Simulation summary

Crystal & Symmetry & System & Theory & a [Å] & Length of lattice vector c [Å] & Average distance from the impurity site to the 3 nearest atoms [Å] & Change in average atomic volume [%] \\
\hline
trigonal CBTS (BaCu$_{2}$SnS$_{4}$) & P3$_{1}$21 & arsenic-on-sulfur substitution (site 1 of 2), 1 in 12 & DFT (r2SCAN) & 6.399 & 15.83 & 2.425 & 1.075 \\